- a-SiO₂ (4.1 OH/nm²), reaction OH* + OctPO3H2 → C8H18O3P* + H2O (OctPO3H2 = octylphosphonic acid), supercell area of 2.90 nm²: r2SCAN+rVV10 (remark: one patch of a glass that a learned potential made; the slab has a lower form) dTS(H–O) of the bond formed in the reaction 1.17 angstrom, dTS(Si–O) of the bond formed in the reaction 1.81 angstrom, O–H separation at the saddle point for the bond that breaks 1.23 angstrom, Si–O separation at the saddle point for the bond that breaks 1.77 angstrom, lower bound on the imaginary frequency along the reaction coordinate at the transition state 255 1/cm, zero-point vibrational energy (ZPVE) correction to the transition-state energy vs separated reactants 0.03 eV
- a-HfO₂ (6.7 OH/nm²), reaction C3H9OSi* + H2O → C3H10OSi + OH* at a full inhibitor layer of (dimethylamino)trimethylsilane (bound by SiMe3(NMe2) + H* → SiC3H9* + C2H7N; 2.5 per nm²), supercell area of 1.19 nm²: r2SCAN+rVV10 (remark: one patch of a glass that a learned potential made) dTS(H–O) of the bond formed in the reaction 1.13 angstrom, dTS(O–Hf) of the bond formed in the reaction 2.08 angstrom, O–H separation at the saddle point for the bond that breaks 1.27 angstrom, O–Hf separation at the saddle point for the bond that breaks 2.43 angstrom, lower bound on the imaginary frequency along the reaction coordinate at the transition state 269 1/cm, zero-point vibrational energy (ZPVE) correction to the transition-state energy vs separated reactants 0.01 eV
- a-Ta₂O₅ (4.7 OH/nm²), reaction O-H* + Hf(OtBu)4 → O-Hf(OtBu)3* + tBuOH (Hf(OtBu)4 = tetrakis(tert-butoxo)hafnium), supercell area of 1.27 nm²: r2SCAN+rVV10 (remark: crowded by its periodic images; one patch of a glass that a learned potential made; the slab has a lower form) dTS(H–O) of the bond formed in the reaction 1.29 angstrom, dTS(Hf–O) of the bond formed in the reaction 2.08 angstrom, O–H separation at the saddle point for the bond that breaks 1.16 angstrom, Hf–O separation at the saddle point for the bond that breaks 2.11 angstrom, lower bound on the imaginary frequency along the reaction coordinate at the transition state 286 1/cm, zero-point vibrational energy (ZPVE) correction to the transition-state energy vs separated reactants 0.01 eV
- amorphous TiO₂ at a coverage of 4.1 OH/nm² after conversion of one O-H* site to O-Ru(EtCp)* by Ru(EtCp)₂ with release of EtCpH, reaction Ru(EtCp)* + H2 → RuH(EtCp)* + H* (with that H on an atom that held the fragment), supercell area of 1.46 nm²: r2SCAN+rVV10 (remark: one patch of a glass that a learned potential made) dTS(H–O) of the bond formed in the reaction 1.32 angstrom, dTS(Ru–H) of the bond formed in the reaction 1.71 angstrom, H-H separation in the transition state, bond broken in the reaction 1.04 angstrom, lower bound on the imaginary frequency along the reaction coordinate at the transition state 1163 1/cm, zero-point vibrational energy (ZPVE) correction to the transition-state energy vs separated reactants 0.10 eV
- molybdenum (110) surface with an ordered (2×1) oxygen adlayer in three-fold hollows at half-monolayer coverage, reaction H2 → H* + H* (with one H going to the surface's O), supercell area of 1.12 nm²: r2SCAN+rVV10 dTS(H–O) of the bond formed in the reaction 1.24 angstrom, H-H separation in the transition state, bond broken in the reaction 1.05 angstrom, lower bound on the imaginary frequency along the reaction coordinate at the transition state 1285 1/cm